Task: estimate the r2SCAN result for a free-standing 0.76 nm thick (110) film of Cu (space group Fm-3m) (6 atomic layers, with 5.5 F atoms/nm² adsorbed in an ordered layer on the top face, 300 K, current along [1-10]) (remark: not checked against measurements).
Answer: G_ball/W 8.15 G₀/nm, G_ballistic/A 0.833 ×10¹⁵ S/m², ballistic conductance per area normalized to the bulk value 0.709, conductivity relative to bulk at the same constant relaxation time 0.508 and ballistic conductance relative to the clean film along the same crystal direction 0.626